Computed values

compound & symmetry & theory & energy gain of the FM state over the most stable alternative spin configuration [meV per magnetic atom] \\
\hline
bismuth manganese oxide BiMn$_2$O$_6$ & #162 & r2SCAN & 4.8 \\